{"compound": "pristine TiN(100)", "system": "reaction [C4H7O]* + MoO2Cl2 → Cl* + [C4H7O]MoO2Cl* at a full inhibitor layer of butanal (bound by butanal → C4H7O* + ½ H2; 5.6 per nm²), 1.78 nm² surface unit cell, gas-phase pressure of 10 Pa", "method": "transition-state theory on optB88-vdW//r2SCAN+rVV10", "remark": "not checked against measurements; from a constrained structure, not a true saddle; its electronic state is in doubt; the top may be a constrained point on the way into the layer; with estimated vibrations", "common logarithm of the net per-site reaction rate in s⁻¹ at 250 °C, competition from other reactions ignored": -6.4, "common logarithm of the net per-site reaction rate in s⁻¹ at 400 °C, competition from other reactions ignored": -5.4}
{"compound": "bare W(110)", "system": "reaction [C4H9S]* + MoO2(acac)2 → acac* + [C4H9S]MoO2(acac) (MoO2(acac)2 = bis(acetylacetonato)dioxomolybdenum) at a full inhibitor layer of butanethiol (bound by BuSH → C4H9S* + ½ H2; 6.1 per nm²), less one molecule per cell,, 1.48 nm² cell", "method": "optB88-vdW//r2SCAN+rVV10", "remark": "not checked against measurements; from a constrained structure, not a true saddle; its electronic state is in doubt; the reference layer relaxed to a lower form", "E_TS relative to the separated reactants [eV]": 3.04, "surface reaction barrier starting from the adsorbed state [eV]": 4.18}
{"compound": "bare (111) face of copper", "system": "reaction HfCl4 → HfCl3* + Cl* at a full inhibitor layer of diethyl disulfide (bound by Et2S2 → 2 C2H5S*; 2.7 per nm²), simulation cell cross-section 1.48 nm²", "method": "rev-vdW-DF2//r2SCAN+rVV10", "remark": "not checked against measurements; an unconfirmed saddle; the inhibitors move aside, over an unknown barrier", "E_TS relative to the separated reactants [eV]": 0.33, "surface reaction barrier starting from the adsorbed state [eV]": 0.73, "E_TS(inhibited) − E_TS(uninhibited), each at its best site [eV]": 0.97}
{"compound": "amorphous HfO2 with 6.7 OH per nm², carrying the product of O-H* + MoCp2H2 → O-MoH(C5H5)2* + H2", "system": "H2 adsorbed, 1.19 nm² cell", "method": "r2SCAN+rVV10", "remark": "one patch of a glass that a learned potential made; the reference surface relaxed to a lower form", "closest approach of the molecule's H to any surface O atom [Å]": 2.45, "q_Bader of the adsorbed molecule [e]": -0.01}
{"compound": "bare (0001) face of ruthenium", "system": "reaction Ru(EtCp)2 → C14H17Ru* + H* (by C-H scission; Ru(EtCp)2 = bis(ethylcyclopentadienyl)ruthenium) at a full inhibitor layer of imidazole (bound by imidazole → C3H3N2* + ½ H2; 4.4 per nm²), 1.57 nm² surface unit cell, gas-phase pressure of 10 Pa", "method": "transition-state theory on rev-vdW-DF2//r2SCAN+rVV10", "remark": "not checked against measurements; assumes that the H is carried off; the inhibitors move aside, over an unknown barrier; the top may be a constrained point on the way into the layer; with estimated vibrations", "common logarithm of the net per-site reaction rate in s⁻¹ at 150 °C, competition from other reactions ignored": -15.9, "common logarithm of the net per-site reaction rate in s⁻¹ at 250 °C, competition from other reactions ignored": -13.2, "common logarithm of the net per-site reaction rate in s⁻¹ at 350 °C, competition from other reactions ignored": -11.3}
{"compound": "amorphous Al2O3 with 7.2×10¹⁴ OH/cm²", "system": "reaction [C6H5FN]* + MoCl5 → Cl* + [C6H5FN]MoCl4 at a full inhibitor layer of FC6H4NH2 (bound by FC6H4NH2 + OH* → C6H5NF* + H2O; 3.6 per nm²), simulation cell cross-section 1.11 nm²", "method": "optB88-vdW//r2SCAN+rVV10", "remark": "not checked against measurements; from a constrained structure, not a true saddle; one patch of a glass that a learned potential made; the adsorbed precursor is ionized, so this holds only at about one per cell; the constraint may raise the top; the slab has a lower form", "surface reaction barrier starting from the adsorbed state [eV]": 1.52}
{"compound": "methylated amorphous SiO2 (a model of SiOCH), with 2.8 Si-CH3 and 1.4 OH per nm², carrying the product of O-H* + Ru(EtCp)(NC4H4) → O-Ru(EtCp)* + pyrrole", "system": "H2 adsorbed, 1.45 nm² surface unit cell, gas-phase pressure of 10 Pa", "method": "transition-state theory on rev-vdW-DF2//r2SCAN+rVV10", "remark": "not checked against measurements; one patch of a glass that a learned potential made; the reference surface relaxed to a lower form; the slab may have a lower form", "log10 of the equilibrium fractional coverage by the intact molecule at 250 °C, ignoring reactions": -6.5}
{"compound": "amorphous Si3N4 with 4.3 NH2 and 4.3 NH per nm², carrying the product of Ru(PhEt)(Et-chd) → Ru(PhEt)* + Et-chd", "system": "reaction Ru(PhEt)* + H2 → RuH(PhEt·H)*, 1.16 nm² cell, gas at 10 Pa", "method": "transition-state theory on HSE06-D3(BJ)//r2SCAN+rVV10", "remark": "not checked against measurements; a lower path may exist; a spin crossing wasn't calculated; includes a rearrangement of the surface; its edge-sharing tetrahedra may be unusually reactive; one patch of a glass that a learned potential made; the precursor's own reaction is doubtful; the reference surface relaxed to a lower form; the slab has a lower form; the surface rearranged as it relaxed", "common logarithm of the forward reaction rate coefficient (per second, from the adsorbed state) at 250 °C": 7.9}